DFT results

## Nb2La2BaO9 [I4/mmm, no. 139], under uniaxial strain of -1% in the [100] direction
HSE results
calculated electronic band gap: 2.90 eV

## PtNiRh6 [Cmmm, no. 65]
HSE03 results
N(E) within ~0.2 eV of EF: 0.794 states/eV per atom
spin polarization around the Fermi energy: 5.13 %
maximum site-projected spin moment: 1.422 Bohr magnetons

## AuBe5-type Ni5U, +1% (001) biaxial strain
GAM results
remark: without LO-TO splitting
highest-frequency Γ mode without LO–TO splitting: 375 cm-1

## AgNi2Sc3 [P4/mmm, no. 123]
PET-OMAD-S (machine-learned potential) results
atomic volume: 16.5 Å^3/atom

## Ge4Zn2O4Br3Cl [P1, no. 1], pressure: 4 GPa
evGW0@r2SCAN results
calculated electronic band gap: 3.29 eV

## Zn4SSeTe2 [I-42m, no. 121]
PBE0 results
calculated minimum vertical band gap: 2.624 eV
median of the optical transition energies: 6.598 eV

## BaTeH6 [C2]
GGA-PBEsol results
remark: doubtful
mean distance between the H site and its first-shell neighbors: 2.003 Å

## C4H10F4GeS2 [P21/c, no. 14], pressure: 3 GPa
r2SCAN+D3(BJ) results
remark: doubtful: two programs disagree under rVV10
CBM effective mass: 1.91 m_e